Relaxed structures from a DFT study of Ge on Al's site at the threading mixed (a+c) dislocation in AlN (P63mc)

They can include metastable forms and reference structures, such as a clean host or a free molecule. Learned potentials proposed many of the starting structures, and made any amorphous part.

The defect in the dipole's cell (Al335GeN336, charge +1), relaxed in r2SCAN:
672
Lattice="18.421 -18.8895 1.8583 18.7425 18.8895 -2.6399 0 0 9.9566" pbc="T T T"
N 22.886 11.658 -1.555
N 16.695 11.75 -1.476
Al 27.482 7.238 -1.414
N 19.823 11.7 -1.434
N 15.304 14.519 -1.373
Al 25.932 9.857 -1.277
N 18.466 14.421 -1.257
N 21.55 14.378 -1.289
Al 13.492 9.938 -1.152
Al 24.43 7.211 -1.084
Al 26.064 4.582 -1.044
Al 15.11 7.202 -1.002
Al 22.87 9.874 -1.007
Al 24.456 12.522 -1.029
N 20.385 17.099 -0.98
N 17.304 17.161 -0.964
Al 18.258 7.214 -0.888
Al 21.364 7.202 -0.914
Al 16.651 9.92 -0.946
Al 19.783 9.895 -0.898
Al 15.132 12.658 -0.936
Al 27.895 2.033 -0.758
Al 16.835 4.513 -0.798
Al 19.958 4.517 -0.769
Al 23.035 4.52 -0.841
Al 18.298 12.6 -0.8
Al 21.402 12.57 -0.831
Al 31.408 1.247 -0.653
Al 24.85 1.851 -0.665
Al 34.497 0.995 -0.637
Al 18.684 1.817 -0.576
Al 21.772 1.818 -0.597
Al 16.989 15.343 -0.596
Al 20.072 15.286 -0.582
Al 29.568 -0.482 -0.487
Al 23.587 -0.877 -0.37
Al 26.654 -0.799 -0.369
N 31.868 4.676 -0.314
Al 18.913 18.016 -0.273
N 30.206 -4.354 -0.113
Al 25.431 -3.561 -0.092
Al 9.441 0.449 -0.073
Al 33.412 3.709 -0.093
N 7.097 4.415 -0.015
Al 28.572 -3.444 0.116
Al 6.551 0.776 0.052
Al 3.494 0.867 0.06
Al 27.175 -6.248 0.192
Al 13.179 -3.685 0.231
N 28.971 4.651 0.321
N 8.838 7.103 0.304
Al 5.431 3.537 0.387
Al 30.319 -6.159 0.54
N 10.375 4.271 0.478
N 27.432 7.254 0.465
N 10.407 9.922 0.459
N 8.712 -4.668 0.624
Al 8.622 3.43 0.601
N 25.892 9.883 0.608
Al 11.765 -6.374 0.702
Al 30.542 3.9 0.718
Al 7.196 6.206 0.701
N 11.966 7.119 0.653
N 7.166 -7.276 0.783
N 26.05 4.56 0.836
N 24.41 7.212 0.802
N 13.518 9.953 0.763
N 32.662 -1.539 0.941
Al 29.01 6.411 0.88
N 15.125 7.195 0.911
N 22.845 9.889 0.885
N 24.405 12.561 0.859
Al 10.253 -9.02 0.97
Al 10.268 -3.879 0.99
N 13.68 4.411 0.963
Al 10.363 6.121 1.042
N 18.267 7.209 1.016
N 21.363 7.2 0.982
Al 27.466 9.011 1.034
N 16.66 9.927 0.961
N 19.774 9.906 1.002
N 15.155 12.68 0.97
N 27.949 1.957 1.125
N 16.857 4.495 1.11
N 19.976 4.504 1.132
N 23.046 4.506 1.052
N 18.281 12.623 1.102
N 21.366 12.598 1.066
Al 8.74 -6.416 1.194
N 5.814 -4.576 1.158
Al 32.421 -3.321 1.237
N 31.444 1.377 1.242
N 24.883 1.82 1.235
Al 11.937 8.969 1.195
N 34.511 1.049 1.268
N 12.505 1.608 1.329
N 15.611 1.76 1.315
N 18.709 1.798 1.327
N 21.799 1.799 1.305
Al 25.977 6.349 1.306
N 20.013 15.32 1.319
N 16.916 15.361 1.304
N 29.559 -0.519 1.379
Al 27.615 3.748 1.391
Al 13.557 6.255 1.417
Al 24.404 8.986 1.365
Al 13.522 11.783 1.353
N 7.791 -1.97 1.494
N 20.532 -0.91 1.539
N 23.616 -0.902 1.53
N 26.68 -0.84 1.524
Al 12.165 3.435 1.541
Al 22.926 6.305 1.543
Al 15.076 9.02 1.458
Al 21.329 8.989 1.549
Al 22.906 11.653 1.534
N 4.721 -1.836 1.599
N 11.322 -1.333 1.631
N 14.357 -0.998 1.634
N 17.445 -0.921 1.571
Al 34.297 -0.765 1.631
Al 24.614 3.632 1.645
Al 16.714 6.312 1.596
Al 19.838 6.31 1.633
Al 18.22 9.01 1.579
Al 16.695 11.721 1.591
Al 19.826 11.685 1.645
N 18.857 18.053 1.624
N 22.324 -14.387 1.711
N 19.206 -14.338 1.727
Al 7.378 -3.751 1.72
N 22.352 -3.619 1.744
Al 15.325 3.579 1.718
Al 15.297 14.442 1.725
N 19.249 -3.616 1.759
N 25.487 -3.59 1.817
Al 31.314 -0.483 1.784
N 9.414 0.482 1.79
Al 18.453 3.611 1.777
Al 21.551 3.609 1.756
N 33.386 3.788 1.777
Al 18.449 14.39 1.826
Al 21.54 14.355 1.796
Al 18.841 -17.977 1.946
N 16.15 -14.271 1.884
N 20.933 -11.685 1.873
N 24.082 -11.734 1.932
N 22.552 -9.018 1.938
N 20.943 -6.317 1.88
N 24.07 -6.318 1.923
N 16.178 -3.637 1.864
N 6.559 0.817 1.942
Al 23.381 0.918 1.947
Al 26.487 1 1.89
Al 29.601 1.436 1.939
N 17.835 -11.645 1.971
N 19.432 -8.992 1.96
N 17.845 -6.31 1.962
Al 4.389 -3.645 1.973
N 28.684 -3.469 2.019
Al 14.132 0.83 2.01
N 3.512 0.896 1.958
Al 17.202 0.895 1.993
Al 20.288 0.904 1.98
Al 33.047 2.01 2.041
N 16.342 -8.981 2.129
N 25.697 -9.024 2.06
N 27.22 -6.254 2.102
N 13.153 -3.761 2.098
Al 17.296 17.124 2.117
Al 20.365 17.072 2.099
Al 20.733 -15.295 2.213
N 14.766 -11.609 2.242
N 14.779 -6.343 2.182
Al 19.023 -1.804 2.213
Al 22.108 -1.8 2.193
Al 25.201 -1.759 2.211
Al 28.305 -1.617 2.218
Al 11.174 0.519 2.176
Al 17.664 -15.254 2.295
Al 15.952 -1.827 2.283
Al 9.488 -1.494 2.331
Al 6.343 -1.02 2.275
Al 3.243 -0.924 2.331
N 5.454 3.573 2.295
Al 22.474 -12.617 2.425
N 13.266 -8.974 2.443
Al 20.818 -4.507 2.383
Al 23.938 -4.496 2.412
Al 12.902 -1.971 2.393
Al 19.374 -12.579 2.45
Al 20.984 -9.902 2.513
Al 19.406 -7.199 2.526
Al 22.507 -7.211 2.499
N 30.405 -6.115 2.46
Al 17.743 -4.507 2.455
N 8.638 3.437 2.493
N 30.407 3.695 2.486
Al 16.318 -12.534 2.639
Al 17.901 -9.878 2.617
Al 24.105 -9.93 2.558
Al 25.645 -7.195 2.605
N 11.713 -6.344 2.581
Al 27.119 -4.409 2.56
Al 8.194 1.591 2.648
N 7.225 6.226 2.611
N 11.723 -11.598 2.661
Al 16.345 -7.203 2.691
Al 14.72 -4.553 2.651
Al 5.113 1.742 2.654
Al 2.033 1.805 2.659
Al 27.244 -9.949 2.752
N 10.142 -3.661 2.761
Al 31.954 4.604 2.802
N 28.955 6.363 2.76
Al 14.839 -9.854 2.875
N 10.202 -8.997 2.851
Al 28.791 -7.12 2.859
N 27.42 8.982 2.918
Al 13.294 -12.48 3.031
Al 13.295 -7.208 3.005
N 32.204 -3.417 3.043
Al 7.101 4.374 3.048
N 10.419 6.125 2.964
N 8.684 -6.363 3.074
Al 11.702 -4.554 3.096
Al 30.426 -4.285 3.056
N 11.972 8.962 3.111
N 25.926 6.312 3.192
Al 11.786 -9.852 3.259
N 27.521 3.667 3.257
N 13.584 6.243 3.328
N 24.366 8.968 3.254
N 13.538 11.793 3.272
Al 10.26 -7.248 3.443
N 12.143 3.448 3.433
Al 29.082 4.623 3.438
N 22.886 6.28 3.437
Al 8.807 7.084 3.363
N 15.09 9.022 3.369
N 21.308 8.983 3.445
N 22.886 11.658 3.423
N 34.24 -0.752 3.515
N 24.553 3.588 3.537
N 16.709 6.301 3.502
N 19.814 6.294 3.534
N 18.216 9.012 3.482
Al 10.377 9.904 3.515
N 16.7 11.742 3.501
N 19.823 11.7 3.545
N 7.277 -3.666 3.587
N 31.304 -0.525 3.649
N 15.302 3.56 3.624
Al 10.418 4.292 3.562
Al 27.481 7.239 3.564
N 15.295 14.495 3.622
Al 8.831 -4.626 3.742
N 18.419 3.587 3.681
N 21.504 3.577 3.654
Al 11.947 7.12 3.712
Al 25.932 9.857 3.701
N 18.455 14.421 3.729
N 21.546 14.378 3.691
N 18.856 -17.945 3.847
N 23.335 0.877 3.849
N 26.442 0.947 3.794
N 29.552 1.337 3.829
Al 13.494 9.937 3.822
Al 7.215 -7.257 3.88
N 4.318 -3.6 3.865
N 14.105 0.797 3.905
N 17.168 0.862 3.892
N 20.247 0.87 3.881
N 33.032 2.052 3.922
Al 26.065 4.582 3.934
Al 24.43 7.211 3.894
Al 32.656 -1.621 4.012
Al 13.656 4.449 4.024
Al 15.11 7.2 3.976
Al 16.653 9.916 4.032
Al 22.87 9.874 3.971
Al 24.455 12.522 3.95
Al 15.137 12.645 4.041
N 20.381 17.098 4
N 17.299 17.151 4.017
N 20.748 -15.268 4.115
N 18.985 -1.837 4.112
N 22.075 -1.834 4.094
N 25.175 -1.8 4.113
N 28.27 -1.689 4.116
N 11.155 0.55 4.051
Al 23.036 4.519 4.138
Al 18.258 7.212 4.091
Al 21.365 7.202 4.064
Al 19.783 9.895 4.08
Al 21.401 12.571 4.148
N 17.669 -15.22 4.19
N 15.911 -1.865 4.18
N 9.429 -1.386 4.234
N 6.282 -0.965 4.178
N 3.183 -0.879 4.231
Al 27.897 2.034 4.223
Al 16.836 4.513 4.18
Al 19.959 4.517 4.21
Al 18.296 12.599 4.178
N 19.373 -12.558 4.347
N 22.487 -12.593 4.328
Al 5.829 -4.598 4.256
N 17.703 -4.535 4.349
N 20.793 -4.529 4.283
N 23.929 -4.517 4.319
N 12.883 -2.025 4.272
Al 34.502 0.997 4.347
Al 31.418 1.248 4.335
Al 24.852 1.85 4.313
N 20.98 -9.893 4.413
N 19.384 -7.207 4.423
N 22.503 -7.217 4.403
Al 12.505 1.671 4.399
Al 15.594 1.789 4.389
Al 18.685 1.817 4.402
Al 21.773 1.818 4.381
Al 16.946 15.333 4.375
Al 20.063 15.285 4.397
N 16.3 -12.51 4.525
N 17.88 -9.87 4.51
N 24.118 -9.923 4.466
N 25.662 -7.204 4.518
N 14.659 -4.588 4.536
N 27.127 -4.439 4.481
Al 29.581 -0.478 4.483
N 8.142 1.655 4.539
Al 17.382 -17.027 4.578
N 16.303 -7.216 4.58
Al 7.739 -2.045 4.593
Al 17.428 -0.897 4.648
Al 20.509 -0.891 4.616
Al 23.592 -0.878 4.608
Al 26.665 -0.802 4.607
N 1.985 1.845 4.558
N 5.069 1.789 4.553
N 27.274 -9.954 4.668
Al 4.693 -1.869 4.677
Al 11.293 -1.215 4.727
Al 14.343 -0.956 4.71
N 31.869 4.678 4.666
Al 18.903 18.012 4.704
Al 19.248 -14.367 4.809
Al 22.347 -14.416 4.785
N 14.799 -9.862 4.761
N 28.83 -7.135 4.776
Al 19.235 -3.598 4.837
Al 22.328 -3.599 4.816
N 13.246 -12.505 4.909
N 13.239 -7.236 4.89
Al 16.176 -3.61 4.949
Al 25.456 -3.56 4.88
Al 9.441 0.449 4.905
Al 33.413 3.712 4.886
Al 16.213 -14.304 4.977
Al 20.948 -11.697 4.951
Al 24.076 -11.748 5.001
Al 19.442 -8.988 5.041
Al 22.544 -9.016 5.012
Al 17.85 -6.296 5.046
Al 20.933 -6.304 4.958
Al 24.048 -6.305 4.995
N 11.618 -4.634 4.965
N 30.387 -4.28 4.954
Al 6.552 0.776 5.031
Al 3.496 0.868 5.039
N 7.097 4.414 4.963
Al 17.871 -11.656 5.057
N 11.739 -9.878 5.141
Al 25.674 -9.028 5.126
Al 28.652 -3.448 5.076
Al 16.369 -8.978 5.217
Al 27.186 -6.246 5.167
Al 13.179 -3.685 5.209
Al 14.821 -11.63 5.335
N 10.202 -7.279 5.323
Al 14.8 -6.322 5.276
N 28.966 4.654 5.299
N 8.837 7.1 5.281
Al 5.432 3.537 5.366
N 27.431 7.255 5.444
N 10.405 9.916 5.432
Al 13.309 -8.984 5.538
Al 30.349 -6.139 5.48
N 10.375 4.27 5.456
N 8.712 -4.668 5.603
Al 8.621 3.43 5.579
N 11.965 7.118 5.631
N 25.891 9.883 5.586
Al 11.765 -6.374 5.681
Al 30.538 3.908 5.694
Al 7.195 6.204 5.679
N 13.513 9.951 5.741
Al 11.783 -11.623 5.76
N 7.166 -7.276 5.761
N 26.05 4.558 5.815
N 24.409 7.211 5.781
N 24.404 12.561 5.837
Al 10.252 -9.02 5.948
N 32.635 -1.608 5.91
N 13.68 4.41 5.942
Al 29.009 6.413 5.859
N 15.124 7.195 5.89
N 16.659 9.926 5.94
N 22.844 9.89 5.863
Al 10.268 -3.879 5.968
Al 32.19 -3.435 6.017
N 23.046 4.505 6.03
Al 10.362 6.119 6.02
N 18.267 7.209 5.994
N 21.362 7.201 5.96
Al 27.466 9.012 6.013
N 19.773 9.906 5.98
N 21.364 12.598 6.044
N 15.147 12.665 5.953
N 5.812 -4.575 6.137
N 27.951 1.953 6.106
N 16.856 4.495 6.088
N 19.976 4.504 6.11
N 18.277 12.622 6.081
Al 8.739 -6.416 6.173
N 34.505 1.027 6.25
N 31.449 1.351 6.229
N 24.883 1.819 6.213
Al 11.934 8.965 6.174
N 12.505 1.608 6.307
N 15.611 1.76 6.293
N 18.709 1.798 6.305
N 21.799 1.799 6.283
Al 25.977 6.348 6.284
Al 24.403 8.987 6.344
Al 13.53 11.767 6.345
N 20.001 15.32 6.297
N 16.878 15.356 6.279
N 29.561 -0.535 6.352
Al 27.616 3.746 6.371
Al 13.556 6.254 6.396
Al 15.076 9.018 6.436
N 17.333 -16.991 6.474
N 7.79 -1.97 6.472
N 17.445 -0.921 6.549
N 20.533 -0.91 6.517
N 23.617 -0.903 6.508
N 26.682 -0.847 6.503
Al 12.165 3.434 6.52
Al 22.925 6.305 6.521
Al 21.328 8.989 6.528
Al 22.904 11.653 6.512
N 4.719 -1.836 6.578
N 11.322 -1.333 6.609
N 14.357 -0.998 6.613
Al 34.263 -0.803 6.59
Al 24.614 3.631 6.623
Al 16.714 6.312 6.575
Al 19.838 6.31 6.612
Al 18.22 9.01 6.558
Al 16.693 11.72 6.572
Al 19.824 11.687 6.624
N 18.847 18.05 6.602
N 22.324 -14.387 6.689
N 19.208 -14.337 6.705
Al 7.377 -3.751 6.699
N 19.25 -3.616 6.737
N 22.353 -3.619 6.72
Al 15.324 3.579 6.696
Al 21.551 3.609 6.734
Al 15.243 14.44 6.659
N 16.178 -3.637 6.843
N 25.491 -3.593 6.79
Al 31.319 -0.519 6.753
N 9.414 0.482 6.768
Al 18.453 3.611 6.755
N 33.387 3.779 6.755
Al 18.431 14.391 6.794
Al 21.533 14.356 6.772
Al 18.844 -17.976 6.926
N 16.152 -14.269 6.863
N 20.933 -11.685 6.851
N 24.081 -11.735 6.91
N 17.835 -11.644 6.949
N 19.432 -8.991 6.938
N 22.552 -9.018 6.916
N 17.845 -6.31 6.94
N 20.943 -6.317 6.859
N 24.068 -6.319 6.901
N 6.559 0.816 6.92
N 3.511 0.896 6.937
Al 23.38 0.918 6.925
Al 26.487 0.998 6.868
Al 29.605 1.42 6.912
N 25.695 -9.027 7.038
Al 4.386 -3.645 6.952
N 28.688 -3.497 7.012
Al 14.132 0.83 6.988
Al 17.202 0.895 6.971
Al 20.288 0.904 6.958
Al 33.048 1.998 7.016
N 16.342 -8.981 7.107
N 27.214 -6.264 7.079
N 13.153 -3.761 7.076
Al 17.283 17.121 7.087
Al 20.359 17.072 7.075
Al 20.733 -15.295 7.192
N 14.766 -11.608 7.22
N 14.779 -6.343 7.16
Al 19.023 -1.804 7.191
Al 22.107 -1.8 7.171
Al 25.198 -1.76 7.189
Al 28.301 -1.607 7.202
Al 11.174 0.519 7.154
Al 17.666 -15.252 7.275
Al 15.952 -1.827 7.262
Al 9.488 -1.494 7.309
Al 6.341 -1.02 7.253
Al 3.24 -0.925 7.31
N 5.454 3.572 7.273
Al 19.375 -12.578 7.429
Al 22.474 -12.617 7.403
N 13.266 -8.974 7.422
N 30.39 -6.138 7.416
Al 17.743 -4.507 7.433
Al 20.818 -4.507 7.361
Al 23.934 -4.497 7.388
Al 12.902 -1.971 7.371
Al 20.983 -9.902 7.492
Al 24.103 -9.933 7.536
Al 19.406 -7.199 7.505
Al 22.505 -7.212 7.478
Al 27.085 -4.431 7.546
N 8.638 3.436 7.471
N 30.408 3.69 7.46
Al 16.318 -12.532 7.617
N 11.723 -11.597 7.639
Al 17.901 -9.877 7.596
Al 25.636 -7.202 7.584
N 11.713 -6.344 7.56
Al 14.72 -4.553 7.629
Al 8.194 1.591 7.627
Al 5.112 1.742 7.633
Al 2.031 1.803 7.637
N 7.224 6.224 7.589
Al 27.24 -9.955 7.729
Al 16.345 -7.203 7.669
N 10.141 -3.661 7.74
N 28.956 6.361 7.739
N 10.202 -8.996 7.829
Al 28.763 -7.145 7.841
Al 31.956 4.6 7.778
Al 14.839 -9.853 7.853
N 32.088 -3.5 7.906
N 10.418 6.124 7.943
N 27.42 8.982 7.896
Al 13.295 -12.478 8.009
Al 13.295 -7.208 7.984
Ge 30.349 -4.32 8.012
Al 7.101 4.373 8.026
N 8.684 -6.363 8.052
Al 11.702 -4.554 8.075
N 11.97 8.961 8.091
Al 11.786 -9.852 8.237
N 27.521 3.667 8.236
N 25.926 6.312 8.17
N 24.366 8.968 8.233
N 13.584 6.243 8.306
Al 8.806 7.082 8.342
N 15.088 9.024 8.347
N 13.528 11.803 8.253
Al 10.26 -7.247 8.421
N 12.143 3.448 8.411
Al 29.085 4.62 8.416
N 22.886 6.28 8.416
N 21.308 8.983 8.424
N 34.22 -0.766 8.485
N 24.552 3.588 8.515
Al 10.419 4.292 8.541
N 16.708 6.302 8.48
N 19.813 6.294 8.512
N 18.214 9.015 8.461
Al 10.371 9.896 8.5
N 7.276 -3.666 8.565
N 31.285 -0.539 8.629
N 15.302 3.56 8.602
N 21.504 3.578 8.633
Al 8.83 -4.626 8.72
N 18.419 3.587 8.659
Al 11.947 7.119 8.692
N 18.855 -17.949 8.826
N 4.314 -3.6 8.844
N 23.333 0.878 8.827
N 26.438 0.947 8.771
N 29.545 1.329 8.801
Al 7.214 -7.256 8.859
N 14.104 0.797 8.884
N 17.167 0.862 8.87
N 20.246 0.871 8.859
N 33.027 2.047 8.897
Al 32.641 -1.608 9.003
N 11.155 0.551 9.03
Al 13.656 4.449 9.003
N 20.748 -15.269 9.094
N 18.983 -1.837 9.09
N 22.071 -1.834 9.072
N 25.166 -1.801 9.09
N 28.254 -1.69 9.09
N 17.667 -15.226 9.169
Al 5.826 -4.598 9.234
N 15.911 -1.866 9.158
N 9.428 -1.385 9.212
N 6.28 -0.965 9.156
N 3.179 -0.88 9.21
N 19.372 -12.56 9.325
N 22.487 -12.594 9.306
N 17.701 -4.536 9.327
N 20.788 -4.529 9.261
N 23.914 -4.519 9.294
N 12.882 -2.025 9.25
N 20.979 -9.894 9.391
N 24.116 -9.925 9.444
N 19.382 -7.208 9.401
N 22.5 -7.218 9.381
N 27.076 -4.447 9.45
Al 12.505 1.671 9.378
Al 15.594 1.789 9.367
N 16.3 -12.513 9.503
N 17.879 -9.871 9.488
N 25.654 -7.209 9.496
N 14.659 -4.589 9.514
N 8.141 1.655 9.518
N 1.983 1.844 9.536
N 5.068 1.789 9.532
Al 17.376 -17.036 9.553
N 27.271 -9.959 9.645
N 16.303 -7.217 9.558
Al 7.738 -2.045 9.571
Al 17.427 -0.897 9.627
Al 20.507 -0.891 9.594
N 14.799 -9.864 9.74
Al 4.691 -1.869 9.655
Al 11.292 -1.215 9.705
Al 14.342 -0.956 9.689
Al 19.246 -14.37 9.787
Al 22.346 -14.417 9.763
N 28.814 -7.155 9.752
Al 19.232 -3.598 9.816
Al 22.321 -3.6 9.796
N 13.247 -12.508 9.888
Al 20.947 -11.698 9.93
N 13.238 -7.237 9.868
Al 20.932 -6.305 9.936
N 11.618 -4.635 9.943
Al 16.175 -3.61 9.928
Al 16.212 -14.308 9.955
Al 17.87 -11.658 10.036
Al 24.075 -11.749 9.979
Al 19.441 -8.989 10.019
Al 22.543 -9.017 9.991
Al 17.849 -6.297 10.024
Al 24.043 -6.306 9.974
N 11.739 -9.879 10.119
Al 25.672 -9.03 10.106
Al 16.369 -8.979 10.196
Al 14.821 -11.631 10.314
N 10.202 -7.28 10.301
Al 14.799 -6.322 10.255
Al 13.31 -8.985 10.516
Al 11.784 -11.624 10.738
N 17.329 -16.994 11.45
